Calculated properties

Crystal & Symmetry & System & Theory & Result \\
\hline
Y$_4$Ru$_3$Rh & P4/mmm & 99Ru Mössbauer spectrum & r2SCAN & average Mössbauer isomer shift (IS) referenced to ruthenium metal -0.21 mm/s \\
La3Ni2 & C2/m & - & r2SCAN & 5d-projected local density of states at the Fermi level per eV per lanthanum atom 0.87; 4f-projected local density of states at the Fermi level per eV per lanthanum atom 0.085; 3d-projected local density of states at the Fermi level per eV per nickel atom 0.24 \\
BaPd$_2$Ga & P6$_3$/mmc & - & r2SCAN & hyperbolic window width 0.00 eV; avg. Im ε$_{inter}$ for λ from 800 to 2500 nm 22 \\
Rb$_2$VCl$_4$ & I4/mmm & - & r2SCAN+U+rVV10 & avg. Bader vol. (Rb) 27.8 Å³; avg. Bader vol. (V) 11.1 Å³; avg. Bader vol. (Cl) 31.3 Å³ \\
SrPtGeSi & Cmcm & - & r2SCAN & average Bader charge of Sr 1.39 e; average Bader charge of Pt -1.74 e; average Bader charge of Ge -0.55 e; average Bader charge of Si 0.90 e \\
FrPu$_2$Cl$_6$ & C2/m & - & r2SCAN+U & average Bader charge of Fr 0.92 e; average Bader charge of Pu 1.84 e; average Bader charge of Cl -0.77 e \\
Cr$_2$S$_3$ & P$\bar{3}$1c & - & r2SCAN & in-plane (ab) hole effective mass 1.9 m_0; effective mass of holes in the c direction 1.2 m_0 \\
BaSr$_2$Ca$_2$ & P4/mbm & - & r2SCAN & average Bader charge of Ba 0.72 e; average Bader charge of Sr 0.59 e; average Bader charge of Ca -0.95 e \\
YbSc$_2$Bi & Cmcm & - & r2SCAN+rVV10 & average Bader charge of Yb 1.26 e; average Bader charge of Sc 0.61 e; average Bader charge of Bi -2.00 e \\
SrCaSb & I4/mmm & - & r2SCAN+rVV10 & formation energy from the elements -1.1 eV per atom \\
WFeP$_8$ & P$\bar{3}$1c & - & r2SCAN & tungsten 5d occupation number per atom 5.4; barycentre of the filled part of the W 5d band referenced to the Fermi energy -2.54 eV; iron 3d occupation number per atom 7.1; barycentre of the filled part of the Fe 3d band referenced to the Fermi energy -1.75 eV; phosphorus 3p occupation number per atom 3.4; barycentre of the filled part of the P 3p band referenced to the Fermi energy -4.75 eV \\
SrBi$_2$Sb & P4/mmm & 121Sb Mössbauer spectrum & r2SCAN+rVV10 & δ(Sb) relative to InSb -2.58 mm/s; quadrupole coupling eQV_zz at the Sb site -12.57 mm/s; electric field gradient (EFG) V$_{zz}$ at antimony nuclei 28.7 ×10²¹ V/m²; EFG asymmetry parameter η at the Sb site 0.00 \\
LaCo2Zn & R-3m & - & r2SCAN & elastic shear modulus 30.9 GPa; Young's modulus 82.6 GPa; Poisson's ratio ν 0.34; theoretical density 6.97 g/cm^3; bulk modulus (K) 80.2 GPa; universal elastic anisotropy index 2.3 \\
Y$_4$AsTeSe$_2$ & P2/m & - & r2SCAN+rVV10 & Re ε$_r$ at 633 nm wavelength -1.2; ε″(633 nm) 3.3 \\
LaAu$_5$Ga$_2$Sn & P4/mmm & - & r2SCAN & elastic stiffness constant C$_{11}$ 126 GPa; elastic stiffness constant C$_{12}$ 68.4 GPa; elastic stiffness constant C$_{13}$ 96.1 GPa; elastic stiffness constant C$_{33}$ 131 GPa; elastic stiffness constant C$_{44}$ 26.0 GPa; elastic stiffness constant C$_{66}$ 15.9 GPa \\
GaZr2Te4 & P2/m & - & r2SCAN+rVV10 & interband ε$_2$ at 0.5 eV 2.0; interband ε$_2$ at 0.75 eV 4.0; interband ε$_2$ at 1 eV 11; interband ε$_2$ at 1.25 eV 15; interband ε$_2$ at 1.5 eV 14; interband ε$_2$ at 2 eV 6.4 \\
CrFe$_5$Al$_6$ & Cmmm & - & r2SCAN & electric field gradient (EFG) V$_{zz}$ at chromium nuclei 5.23 ×10²¹ V/m²; EFG asymmetry parameter η at the Cr site 0.03; unsigned quadrupole coupling constant (QCC) of Cr 19.0 MHz; highest pure quadrupole resonance frequency of chromium 9.49 MHz \\
Mg3Cu2Ga & Fd-3m & - & r2SCAN & electric field gradient (EFG) V$_{zz}$ at magnesium nuclei -1.07 ×10²¹ V/m²; EFG asymmetry parameter η at the Mg site 0.28; unsigned quadrupole coupling constant (QCC) of Mg 5.16 MHz; highest pure quadrupole resonance frequency of magnesium 1.52 MHz; electric field gradient (EFG) V$_{zz}$ at copper nuclei -0.66 ×10²¹ V/m²; EFG asymmetry parameter η at the Cu site 0.00 \\
Sc$_5$Te$_6$ & C2/m & - & r2SCAN+rVV10 & Re ε$_r$ at 633 nm wavelength 6.3; ε″(633 nm) 4.5 \\
Sc$_2$InSn & P4/mmm & - & r2SCAN & Fermi-level density of states 0.59 per eV per atom \\
C$_{14}$H$_6$K$_2$O$_{18}$Tb$_2$ & P$\bar{1}$ & - & r2SCAN+rVV10 & average electron effective mass 4.60 m_0 \\
Lu7Pd2Te2 & Imm2 & - & r2SCAN & 5d-projected local density of states at the Fermi level per eV per lutetium atom 1.00; 4f-projected local density of states at the Fermi level per eV per lutetium atom 0.002; 4d-projected local density of states at the Fermi level per eV per palladium atom 0.13; 5s-projected local density of states at the Fermi level per eV per tellurium atom 0.009; 5p-projected local density of states at the Fermi level per eV per tellurium atom 0.049 \\
MgZr2C & R-3m & - & r2SCAN & d$_{NN}$(Zr–C) 2.29 Å; d$_{NN}$(Mg–Zr) 3.30 Å \\
BaIrF6 & R-3 & - & r2SCAN & m*$_{DOS}$ (electrons) 4.1 m_0; effective DOS N$_c$ (T = 300 K) 2.1e+20 cm^-3; energy offset of the next same-spin conduction band 2.95 eV; opposite-spin CB edge relative to the overall CB minimum 2.73 eV; effective mass of a hole (m*$_h$) 12 m_0; density-of-states mass m$_d$* for holes 13 m_0 \\
Ir$_4$Pt & I4/m & - & r2SCAN & reflectance at a wavelength of 450 nm 75 %; reflectance at a wavelength of 550 nm 74 %; reflectance at a wavelength of 633 nm 75 %; reflectance at a wavelength of 650 nm 76 % \\
NaCa$_3$PtO$_6$ & R$\bar{3}$c & - & r2SCAN & magnitude of the Pt spin magnetic moment with spin-orbit coupling 0.25 μB; net spin moment with SOC 0.76 μB per formula unit \\
Rh$_3$Zn & C2/m & - & r2SCAN & ω$_p$ 5.66 eV; Fermi-surface rms average of v$_F$ 4.04 ×10⁵ m/s; ρ$_{0λ}$ product 7.10 ×10⁻¹⁶ Ω m²; minimum plasma energy ħω_p 3.66 eV; Drude plasma energy (maximum over directions) 7.10 eV; ρλ along the most favorable axis 4.54 ×10⁻¹⁶ Ω m² \\
Y$_6$Rh$_2$C & P2$_1$/c & - & r2SCAN & formation energy from the elements -0.6 eV per atom \\
La$_3$ReO$_8$ & Cmcm & - & r2SCAN & band gap pressure coefficient -6.2 meV/GPa; calculated volumetric deformation potential of the energy gap 0.80 eV; calculated hydrostatic deformation potential of the lowest direct gap (dE/d ln V) 1.27 eV; bulk modulus (K) 128 GPa \\
Tm$_2$O$_2$Se & P$\bar{3}$m1 & - & r2SCAN shifted to the HSE06 gap & long-wavelength refractive index 2.24; high-frequency relative permittivity 5.01; optical constant n at 589 nm 2.31; birefringence in the long-wavelength limit 0.035; Δn at 589 nm 0.036; reciprocal dispersive power 26 \\
Ti$_3$FeRh$_2$Al$_3$ & P$\bar{6}$2m & - & r2SCAN & average Bader charge of Ti 1.24 e; average Bader charge of Fe -2.16 e; average Bader charge of Rh -2.42 e; average Bader charge of Al 1.09 e \\
GdO(IO$_3$) & Pca2$_1$ & - & HSE06 & calculated minimum direct energy gap 4.12 eV; calculated electronic band gap E$_g$ with SOC included 3.86 eV \\